{"formula": "CaIrIn4", "sg": "Pmma", "case": "(001) facet, film thickness 14.9 Å", "xc": "DFT-PBEsol", "electron work function [eV]": 3.50}
{"formula": "In3GaBi4", "sg": "P-43m", "case": "Si substituting for Ga, 1 in 4", "xc": "DFT-HSE06", "density of states within about 0.4 eV of the Fermi energy [states/eV per atom]": 0.369}
{"formula": "KNaSr2Cl6", "sg": "R3", "case": "Rb substituting for K, 1 in 4", "xc": "RS-DDH", "calculated maximum gap around the Fermi energy [eV]": 8.635, "calculated energy separation between the highest filled and lowest empty states [eV]": 8.635}
{"formula": "Li2BaGeO4", "sg": "I-42m", "case": "Ga(Ge) center, x_Ga = 12.5%", "xc": "DFT-r2SCAN", "unit-cell parameter a [Å]": 5.384, "c-axis lattice parameter [Å]": 7.171, "⟨d⟩ from the doped site to its 4 NNs [Å]": 1.852, "volumetric strain based on volume per atom [%]": -0.026}
{"formula": "IrIn2O6", "sg": "Pnnm", "xc": "DFT-HSE06", "density of states within about 0.4 eV of the Fermi energy [states/eV per atom]": 0.199}
{"formula": "TiNb5", "sg": "C2/m", "case": "Hf substituting for Ti, 1 in 4", "xc": "PET-MAD-S 1.6 (machine-learned potential)", "ΔE_sub [eV]": 0.13}
{"formula": "ordered In0.5Ga0.5S0.5Se0.5", "sg": "C2/m", "case": "Pb(Ga) center, substituted fraction x = 1/6", "xc": "HLE16", "total magnetization of the cell [Bohr magnetons]": 0.998, "largest local spin magnetic moment μ_spin [Bohr magnetons]": 0.326}
{"formula": "BaAlGaSe4", "sg": "Ama2", "xc": "DFT-PBEsol", "remark": "doubtful: two programs disagree under PBEsol", "hole effective mass mh* harmonically averaged over directions [m₀]": 0.559}
{"formula": "alumina", "sg": "P2_1/c", "case": "(010) facet, film thickness 12.0 Å", "xc": "WC", "remark": "doubtful: it includes the strain energy of another functional's geometry", "γ_surf [J/m2]": 1.61, "experiment": "Al2O3 (phase not stated): mean surface energy = 0.905 J/m² (polycrystal)"}
{"formula": "Sc4Ag2CuAl", "sg": "R-3m", "case": "(11-20) surface, 11.8 Å film", "xc": "DFT-HSE06", "density of states within about 0.2 eV of the Fermi energy [states/eV per atom]": 0.671}
{"formula": "Nb2WS4Se2", "case": "sheet", "xc": "GFN1-xTB (tight binding)", "density of states within about 0.4 eV of the Fermi energy [states/eV per atom]": 0.863}
{"formula": "Pb7S2Te5", "sg": "P-1", "case": "Sb(Pb) center (next to 6 Te), substituted fraction x = 1/14", "xc": "DFT-r2SCAN", "remark": "doubtful", "ΔE_sub [eV]": 1.57}
{"formula": "Zr4Co", "sg": "Ibam", "case": "(010) surface, 18.9 Å film", "xc": "DFT (LDA)", "remark": "doubtful: it includes the strain energy of another functional's geometry", "γ_surf [J/m2]": 1.76}
{"formula": "bct tin", "sg": "I4/mmm", "case": "(101) facet, film thickness 10.3 Å", "xc": "DFT-r2SCAN", "remark": "doubtful", "density of states within about 0.2 eV of the Fermi energy [states/eV per atom]": 0.473}
{"formula": "In5S8", "sg": "I-4m2", "case": "S(i)^0 center, S-rich limit, 26-atom supercell", "xc": "DFT-PBEsol", "defect formation enthalpy ΔHf [eV]": -1.01}
{"formula": "CaZrIr4Si4", "sg": "P4/mmm", "xc": "DFT-r2SCAN", "density of states within about 0.4 eV of the Fermi energy [states/eV per atom]": 0.279}
{"formula": "Ag4Cu3Ni2", "sg": "C2/m", "xc": "EAM (force field)", "average volume per atom [Å³/atom]": 14.5}
{"formula": "TlGeI3", "sg": "Pnma", "case": "Mg(Tl) center, substituted fraction x = 1/8", "xc": "DFT (LDA)", "calculated maximum gap around the Fermi energy [eV]": 1.672, "calculated energy separation between the highest filled and lowest empty states [eV]": 0.000}
{"formula": "TlAu3O6", "sg": "C2/m", "case": "He(i)^0 center, 30-atom host supercell, chemical potentials taken from the elemental phases", "xc": "HSE06+D3(BJ)", "remark": "doubtful: it includes the strain energy of another functional's geometry", "defect formation enthalpy ΔHf [eV]": 0.53}
{"formula": "Zn2Al7", "sg": "P-31m", "case": "(10-10) facet, film thickness 4.2 Å", "xc": "HISS", "density of states within about 0.2 eV of the Fermi energy [states/eV per atom]": 0.359}
{"formula": "trigonal tellurium", "sg": "P3_121", "case": "(0001) facet, film thickness 7.9 Å", "xc": "HSEsol", "calculated VBM–CBM gap [eV]": 0.00, "experiment": "bulk Te (P3121): band gap = 0.33 eV (0 K)"}
{"formula": "Sc2Co3CuAu3", "sg": "Cm", "xc": "PBEsol+DMFT", "largest paramagnetic-state d-shell local moment at long times [Bohr magnetons]": 0.795, "maximum equal-time d-shell moment [Bohr magnetons]": 1.566, "m*/m_band": 2.321}
{"formula": "W3Mo2Ni", "sg": "Amm2", "case": "(010) facet, film thickness 8.1 Å", "xc": "HISS", "electron work function [eV]": 4.09}
{"formula": "MgCd2S2Se", "sg": "Cm", "case": "neutral S vacancy (site 1 of 4), 36-atom cell", "xc": "DFT-HSE06", "mean outward relaxation of the nearest neighbours around the defect [Å]": -0.183, "maximum host-atom displacement [Å]": 0.637}
{"formula": "Y5CS5", "sg": "C2/m", "case": "(010) facet, film thickness 8.1 Å", "xc": "DFT-PBEsol", "γ_surf [J/m2]": 0.67}
{"formula": "BaSrScBiO6", "sg": "R3", "xc": "MACE-MPA-0 (machine-learned potential)", "ΔHf [eV atom⁻¹]": -2.56}
{"formula": "Ta2MoRh9", "sg": "P4/mmm", "case": "neutral Mo-on-Ta antisite, 48-atom cell, from the pure elements", "xc": "r²SCAN+SOC", "remark": "doubtful: it includes the strain energy of another functional's geometry", "defect formation enthalpy ΔHf [eV]": 1.82}
{"formula": "Sc5BiSb3Te", "sg": "Cm", "xc": "DFT-r2SCAN", "ρ [g/cm^3]": 5.949, "mean nearest-neighbour (NN) spacing [Å]": 2.925, "unit-cell parameter a [Å]": 13.22, "unit-cell parameter b [Å]": 5.914, "c-axis lattice parameter [Å]": 9.351, "angle between the a and c axes of the conventional cell [degrees]": 135.0}
{"formula": "Pt2PdZn4", "sg": "I4/mmm", "case": "Ag(Zn) center, substituted fraction x = 1/16", "xc": "optPBE-vdW", "density of states within about 0.4 eV of the Fermi energy [states/eV per atom]": 0.286}
{"formula": "HfZn3Ga3", "sg": "R-3m", "xc": "DFT-r2SCAN", "C33 [GPa]": 152.8, "C44 [GPa]": 37.54, "ν_VRH": 0.254, "speed of sound (longitudinal, polycrystalline) [km/s]": 4.478, "isotropic aggregate VS [km/s]": 2.572, "θD from elastic constants [K]": 326.3}
{"formula": "MoSSe", "sg": "Pnnm", "case": "sheet, 1L", "xc": "HSE06+D3", "calculated direct band gap [eV]": 2.167}
{"formula": "YNb2B6", "sg": "P6/mmm", "case": "(10-10) facet, film thickness 18.8 Å", "xc": "HISS", "electron work function [eV]": 5.27}